Simulation summary

transition-state theory on ωB97M-V//r2SCAN+rVV10 run on amorphous SiO2 surface with an OH density of 4.1 nm⁻², 1,2,4-triazole adsorbed, 1.45 nm² cell (remark: not checked against measurements; one patch of a glass that a learned potential made; the slab has a lower form) finished: Arrhenius activation energy of molecular desorption (250 °C) = 1.16 eV, log10 of the rate constant of molecular desorption in s⁻¹ (150 °C) = 3.5, log10 of the rate constant of molecular desorption in s⁻¹ (250 °C) = 6.2, log10 of the rate constant of molecular desorption in s⁻¹ (350 °C) = 8.0, log10 of the rate constant of molecular desorption in s⁻¹ (450 °C) = 9.2
transition-state theory on rev-vdW-DF2//r2SCAN+rVV10 run on pristine (110) surface of NiAl, bis(cyclopentadienyl)ruthenium adsorbed, 0.92 nm² cell (remark: not checked against measurements) finished: Arrhenius activation energy of molecular desorption (250 °C) = 0.49 eV, log10 of the rate constant of molecular desorption in s⁻¹ (150 °C) = 10.2, log10 of the rate constant of molecular desorption in s⁻¹ (250 °C) = 11.3, log10 of the rate constant of molecular desorption in s⁻¹ (350 °C) = 12.1, log10 of the rate constant of molecular desorption in s⁻¹ (450 °C) = 12.6
transition-state theory on r2SCAN+rVV10 run on pristine (100) surface of TiN, CF3C2H4SH adsorbed, 1.16 nm² cell (remark: not checked against measurements) finished: Arrhenius activation energy of molecular desorption (250 °C) = 0.89 eV, log10 of the prefactor of molecular desorption in s⁻¹ (250 °C) = 17.8, log10 of the rate constant of molecular desorption in s⁻¹ (150 °C) = 7.1, log10 of the rate constant of molecular desorption in s⁻¹ (250 °C) = 9.2, log10 of the rate constant of molecular desorption in s⁻¹ (350 °C) = 10.5, log10 of the rate constant of molecular desorption in s⁻¹ (450 °C) = 11.5
transition-state theory on optB88-vdW//r2SCAN+rVV10 run on aminated m-HfO2(001) slab carrying bridge-bonded NH2 (3.8 nm⁻²) and bridge-bonded OH (3.8 nm⁻²), (dimethylamino)trimethylsilane adsorbed, 1.06 nm² cell (remark: not checked against measurements; the slab has a lower form) finished: Arrhenius activation energy of molecular desorption (250 °C) = 0.70 eV, log10 of the rate constant of molecular desorption in s⁻¹ (150 °C) = 9.0, log10 of the rate constant of molecular desorption in s⁻¹ (250 °C) = 10.6, log10 of the rate constant of molecular desorption in s⁻¹ (350 °C) = 11.7, log10 of the rate constant of molecular desorption in s⁻¹ (450 °C) = 12.5